Relaxed structures from a DFT study of the reaction Si-C + HBr → Si-Br + H-C of one molecule with one Si-C bond in hydrogenated amorphous silicon carbide (SiC:H) with 42% H (modelled as Si40C44H60)

They can include metastable forms, forms that only their symmetry keeps from distorting, and reference structures, such as a clean host or a free molecule. Many lattices were held, and may come from another functional. Learned potentials proposed many of the starting structures, and made any amorphous part.

A cell of the film after the reaction (1 Br, 44 C, 61 H and 40 Si atoms), relaxed in r2SCAN+rVV10:
146
Lattice="11.4474 0.0899 0.2457 0.0923 10.924 -0.1013 0.2457 -0.1011 11.2469" pbc="T T T"
H 3.049 6.312 0.005
Si 3.155 0.995 0.166
H 6.389 9.358 0.422
H 2.908 9.541 0.405
C 2.23 10.409 0.391
C 3.504 5.444 0.5
C 10.883 1.959 0.649
C 9.752 5.035 0.865
H 10.76 5.471 0.916
H 5.459 0.68 0.977
H 7.539 2.841 0.993
Si 5.282 5.883 0.99
C 8.769 8.028 0.967
Si 10.608 8.668 0.974
H 5.027 7.314 1.222
Si 9.855 0.589 1.294
C 4.515 0.997 1.434
H 11.477 7.547 1.423
Si 0.864 2.518 1.456
H 3.018 5.385 1.487
H 5.489 3.68 1.819
H 4.685 1.953 1.931
H 9.439 4.864 1.902
H 7.339 9.908 2.014
Si 1.309 10.449 2.009
H 0.651 3.862 2.056
C 10.881 10.157 2.132
H 4.283 0.262 2.211
H 7.186 0.731 2.272
C 5.678 4.622 2.36
H 2.197 8.185 2.38
H 6.761 4.619 2.547
Br 9.206 2.298 2.744
H 5.492 8.246 2.661
Si 7.826 8.698 2.65
C 1.36 1.273 2.777
H 6.393 6.766 2.806
C 2.247 9.12 2.955
H 3.302 9.424 2.966
H 2.391 1.483 3.093
C 6.294 7.766 3.228
C 6.864 0.85 3.3
H 6.535 1.884 3.404
H 5.99 0.206 3.459
H 10.731 7.985 3.5
H 8.537 6.215 3.607
H 0.739 1.427 3.666
H 3.387 5.088 3.707
Si 10.469 9.401 3.843
H 4.434 2.017 4.023
Si 4.747 4.536 3.995
H 10.599 4.468 4.003
H 0.774 6.901 4.012
H 1.969 8.896 3.982
H 7.764 3.527 4.108
C 8.662 9.414 4.214
H 10.438 1.358 4.633
Si 8.019 0.374 4.709
C 8.697 6.293 4.693
C 4.586 2.805 4.766
H 4.914 9.963 4.843
Si 5.562 7.405 4.939
C 0.392 6.559 4.974
H 4.145 7.871 4.981
Si 10.411 5.477 5.085
C 7.647 3.516 5.193
H 0.911 10.042 5.189
C 5.578 5.595 5.295
C 9.697 1.306 5.427
H 2.039 2.121 5.45
H 1.178 5.971 5.455
Si 8.409 7.991 5.478
C 11.346 9.714 5.517
Si 7.392 5.292 5.606
Si 6.132 2.522 5.771
H 2.701 5.175 5.761
C 6.632 0.715 6.022
Si 3.222 2.749 6.095
Si 9.17 2.999 6.122
Si 5.76 10.007 6.073
C 6.645 8.253 6.2
Si 11.358 8.035 6.404
H 8.098 9.932 6.404
Si 10.33 10.914 6.538
C 3.079 4.541 6.565
C 10.242 4.562 6.72
Si 4.828 5.013 6.948
C 9.591 7.75 6.958
H 0.903 2.819 7.091
C 8.71 10.369 7.178
C 5.764 3.409 7.409
H 1.71 6.922 7.423
H 2.472 4.695 7.453
C 7.643 5.694 7.471
Si 7.547 0.902 7.608
H 4.292 8.844 7.595
C 4.803 9.809 7.637
C 8.49 2.524 7.721
Si 9.405 6.048 7.744
C 0.996 7.718 7.664
C 3.465 1.892 7.807
H 1.602 8.615 7.84
H 4.043 10.559 7.817
H 2.958 0.928 7.86
Si 6.602 7.265 7.891
Si 11.508 3.954 7.957
H 0.444 0.556 8.147
H 0.866 5.026 8.138
Si 7.346 3.975 8.163
C 4.947 6.417 8.212
H 4.041 7.032 8.151
Si 8.91 8.938 8.251
C 10.839 0.362 8.36
H 2.806 2.555 8.398
Si 5.15 2.196 8.706
Si 9.77 1.842 8.861
H 2.318 9.888 8.949
C 6.51 0.79 9.144
Si 5.953 9.935 9.11
H 4.944 5.982 9.221
C 7.326 8.569 9.191
H 2.907 4.368 9.417
C 10.996 3.068 9.557
C 10.004 6.332 9.574
Si 11.652 7.411 9.579
Si 10.272 10.07 9.637
H 10.519 5.38 9.792
H 3.975 0.674 10.065
H 1.18 6.471 10.084
Si 1.467 10.234 10.114
Si 0.834 1.752 10.205
Si 8.059 1.181 10.281
C 5.168 3.137 10.337
H 6.745 6.393 10.267
H 5.118 9.658 10.304
Si 6.907 3.976 10.372
C 11.525 9.046 10.517
Si 3.469 3.845 10.69
H 5.32 2.368 11.103
C 7.047 5.71 11.076
Si 7.963 9.04 11.053
C 9.019 10.676 11.051
C 8.116 2.806 11.197
Si 10.011 3.269 11.236
C 2.336 2.434 11.254
Si 8.921 6.245 11.292

A cell of the film with the gas or its products, at a minimum along the reaction's path (1 Br, 44 C, 61 H and 40 Si atoms), relaxed in r2SCAN+rVV10:
146
Lattice="11.5108 0.0147 0.3365 0.017 11.3964 0.351 0.337 0.3487 11.2962" pbc="T T T"
C 2.835 0.73 0.273
H 7.375 1.169 0.343
H 0.65 6.415 0.25
Si 1.065 1.402 0.424
H 10.162 3.754 0.427
H 6.609 7.976 0.515
H 8.914 6.126 0.588
C 4.317 3.581 0.676
C 7.983 0.425 0.906
Si 10.323 8.016 0.947
C 11.1 0.264 0.995
H 3.432 4.135 1.008
H 5.319 10.099 1.085
Si 9.556 1.417 1.219
H 6.939 5.289 1.383
C 9.416 6.507 1.486
H 4.898 3.285 1.555
Si 1.65 8.871 1.68
H 10.168 5.748 1.754
C 0.997 2.468 1.975
H 1.729 3.288 2.004
C 5.219 10.456 2.117
H 1.879 5.655 2.176
H 4.679 6.629 2.242
Si 3.538 11.376 2.238
Si 6.693 0.103 2.276
H 11.521 2.941 2.443
H 6.683 8.412 2.36
C 11.204 8.851 2.421
H 6.178 1.495 2.484
H 7.724 4.209 2.517
C 7.146 5.141 2.451
H 9.589 1.925 2.623
Si 2.279 6.999 2.676
H 8.269 8.947 2.762
H 6.189 4.976 2.939
Si 8.269 6.592 2.916
C 2.733 9.813 2.909
Si 10.989 10.628 2.858
H 3.73 2.208 3.055
C 4.15 7.144 3.058
C 7.463 8.275 3.115
Si 4.4 9.06 3.182
C 3.31 1.216 3.255
H 9.609 10.796 3.364
Si 1.463 1.419 3.524
H 11.375 4.904 3.794
C 0.614 11.116 4.003
H 3.8 0.833 4.158
C 1.212 7.669 4.165
Si 10.855 8.038 4.191
H 4.117 4.779 4.289
H 1.878 5.015 4.277
C 9.368 6.6 4.436
C 7.26 10.966 4.353
Si 1.78 9.639 4.478
H 8.295 11.282 4.496
H 0.583 3.368 4.619
H 6.632 0.188 4.678
H 8.51 3.661 4.747
Si 4.508 6.212 4.671
Si 6.909 9.156 4.709
H 6.47 4.825 4.836
Si 10.433 5.187 4.917
C 5.059 9.172 4.921
C 1.192 2.56 5.036
H 9.974 2.708 4.992
H 9.765 0.375 5.069
H 4.553 3.728 5.127
H 2.183 3.016 5.178
Si 1.578 6.153 5.176
C 9.459 3.623 5.299
C 6.268 5.787 5.315
H 4.816 8.202 5.385
H 4.496 0.231 5.743
Si 7.974 6.55 5.786
C 10.579 9.109 5.762
Si 10.992 10.988 5.752
Br 5.131 2.712 6.032
C 3.181 6.554 6.044
H 5.971 5.48 6.33
C 7.558 8.28 6.267
Si 4.38 10.18 6.332
C 11.467 5.869 6.381
C 2.496 9.749 6.38
H 8.243 11.43 6.517
Si 0.572 2.087 6.761
H 3.425 5.813 6.823
Si 9.063 9.105 6.89
C 11.532 0.298 7.05
Si 11.378 7.728 6.974
Si 2.301 7.983 6.999
Si 9.151 3.725 7.132
C 8.409 5.482 7.355
C 8.462 10.85 7.418
H 5.388 7.082 7.502
H 8.118 2.768 7.62
Si 0.254 4.861 7.59
H 1.709 4.551 7.676
H 7.396 5.188 7.692
Si 6.374 8.166 7.723
Si 1.526 10.742 7.841
H 3.787 0.387 7.893
C 5.481 9.795 7.852
H 6.377 0.987 7.955
C 10.784 3.294 7.995
C 9.993 8.019 8.216
Si 6.872 10.977 8.417
Si 9.966 11.344 8.403
C 2.845 0.294 8.453
Si 2.156 2.045 8.57
H 4.273 3.47 8.578
H 4.843 9.769 8.746
Si 8.86 6.656 8.753
C 2.715 7.733 8.803
H 2.564 6.66 8.995
H 3.782 7.921 8.97
H 11.512 5.727 9.114
C 3.47 3.198 9.271
C 7.314 7.585 9.273
Si 10.409 9.375 9.424
C 0.644 10.004 9.389
H 2.955 4.126 9.56
C 9.911 0.824 9.661
H 6.627 6.863 9.746
Si 10.659 2.549 9.753
C 0.887 1.962 9.906
H 9.345 5.877 9.927
Si 1.688 8.646 10.077
C 7.229 10.584 10.192
H 4.787 10.937 10.434
H 5.553 1.857 10.492
H 11.482 6.939 10.468
Si 7.7 8.829 10.63
Si 3.345 11.15 10.579
H 6.371 10.955 10.753
Si 11.577 11.643 10.758
Si 4.243 2.485 10.851
C 0.503 7.506 10.897
Si 8.778 11.162 11.037
C 9.495 9.342 11.088
H 8.878 3.609 11.203
C 9.916 3.266 11.317
C 2.759 9.513 11.29
H 5.273 4.623 11.388
H 3.693 8.944 11.462

A cell of the film after the reaction (1 Br, 44 C, 61 H and 40 Si atoms), relaxed in r2SCAN+rVV10:
146
Lattice="11.5108 0.0147 0.3365 0.017 11.3964 0.351 0.337 0.3487 11.2962" pbc="T T T"
C 2.963 0.803 0.171
H 0.778 6.438 0.372
H 7.5 1.09 0.483
Si 1.2 1.403 0.455
H 10.239 3.739 0.514
H 6.705 7.945 0.65
H 9.029 6.104 0.671
C 8.156 0.349 0.996
C 11.245 0.268 1.046
Si 10.414 7.999 1.038
H 3.869 4.133 1.183
H 5.61 9.986 1.205
Si 9.686 1.391 1.299
H 7.032 5.203 1.433
H 5.05 2.14 1.626
C 9.501 6.491 1.585
Si 1.775 9.018 1.741
Si 3.801 0.139 1.777
H 10.251 5.737 1.872
C 1.168 2.413 2.078
H 1.876 3.246 2.141
H 0.178 2.889 2.168
H 1.946 5.803 2.189
C 5.406 10.464 2.17
H 4.714 6.761 2.289
C 4.371 1.812 2.426
H 3.588 2.555 2.52
C 7.211 5.073 2.51
H 6.612 8.259 2.494
C 11.279 8.872 2.489
H 7.777 4.137 2.612
H 6.701 1.432 2.713
H 9.736 1.888 2.71
Si 2.35 7.122 2.743
H 8.194 8.881 2.792
Si 6.96 11.407 2.753
Si 11.057 10.633 2.907
H 6.239 4.928 2.978
Si 8.31 6.541 2.986
C 2.858 10.04 2.978
C 4.206 7.252 3.136
C 7.44 8.18 3.201
H 4.956 1.814 3.335
Si 4.487 9.167 3.273
H 9.675 10.85 3.367
Si 1.213 1.466 3.764
H 11.251 4.763 3.855
C 0.614 11.098 4.104
H 4.113 4.814 4.211
C 1.273 7.719 4.23
H 1.838 5.019 4.282
Si 10.901 8.046 4.255
C 9.384 6.598 4.513
C 7.422 10.811 4.471
Si 1.881 9.718 4.551
H 8.466 11.058 4.647
Si 4.514 6.175 4.69
Si 6.945 9.053 4.823
H 9.289 2.782 4.881
H 0.96 3.519 4.852
H 6.411 4.752 4.899
Br 3.107 1.56 5.016
C 0.418 2.577 5.009
Si 10.367 5.145 4.992
C 5.108 9.185 5.029
H 10.899 2.743 5.061
H 8.157 4.07 5.088
H 6.832 11.476 5.121
H 9.773 0.344 5.153
Si 1.586 6.155 5.212
C 9.148 3.729 5.406
C 6.257 5.715 5.395
H 4.781 8.211 5.424
C 10.577 9.07 5.836
Si 10.978 10.927 5.842
Si 7.977 6.495 5.881
C 3.191 6.524 6.084
H 5.935 5.414 6.406
C 11.468 5.838 6.418
C 7.566 8.204 6.39
C 2.567 9.744 6.449
H 4.839 11.573 6.361
Si 4.48 10.149 6.483
H 8.249 11.373 6.635
Si 0.424 2.062 6.806
H 3.435 5.773 6.852
Si 11.399 7.7 7.035
Si 2.336 7.963 7.045
Si 9.075 9.047 6.984
C 11.529 0.235 7.119
Si 9.058 3.714 7.27
C 8.398 5.482 7.489
C 8.476 10.789 7.529
H 1.669 4.481 7.744
H 5.447 6.96 7.665
H 3.768 0.399 7.841
H 8.025 2.77 7.791
H 7.374 5.244 7.836
Si 6.411 8.07 7.866
Si 1.549 10.711 7.875
H 6.36 0.891 8.046
Si 11.736 4.844 7.974
C 5.517 9.677 8.014
C 10.707 3.282 8.089
H 4.475 2.698 8.162
C 10.039 7.989 8.303
C 2.846 0.288 8.428
Si 2.139 2.031 8.493
Si 6.892 10.896 8.544
Si 9.989 11.293 8.497
H 3.577 4.098 8.78
C 3.689 3.011 8.861
Si 8.914 6.633 8.872
C 2.742 7.7 8.857
H 4.875 9.641 8.903
H 2.533 6.636 9.049
H 3.82 7.823 9.012
H 11.508 5.716 9.153
C 7.377 7.546 9.417
Si 10.472 9.337 9.515
C 0.705 9.986 9.454
C 9.985 0.801 9.739
Si 10.684 2.548 9.838
C 0.957 2.012 9.937
H 6.713 6.813 9.907
H 9.424 5.846 10.029
Si 1.773 8.653 10.153
C 7.303 10.552 10.318
H 4.873 11.024 10.354
Si 3.427 11.2 10.53
H 11.62 6.911 10.576
H 5.664 2.329 10.689
Si 4.204 2.662 10.661
H 4.554 5.058 10.841
Si 7.774 8.796 10.755
Si 11.669 11.649 10.804
H 6.465 10.942 10.895
C 0.613 7.505 11.006
Si 8.886 11.113 11.117
C 9.577 9.298 11.178
H 2.897 4.682 11.294
C 2.866 9.579 11.319
C 9.985 3.248 11.425
H 8.94 3.581 11.352
C 3.939 4.363 11.428
H 3.804 9.02 11.507
